We ran ωB97M-V//ωB97X-D3(BJ) on the formation of H⁻ and neutral AlH$_2$(thf) by DEA to AlH$_3$(thf) in the gas phase (thf: tetrahydrofuran) (remark: not checked against measurements) and found that its thermochemical reaction threshold ΔE(0 K) is 3.04 eV.